When a free-standing 2D crystal of PbGeCTe (under an in-plane biaxial strain of -1%) is calculated with DFT (PBE), the theoretical VBM–CBM gap is 0.00 eV.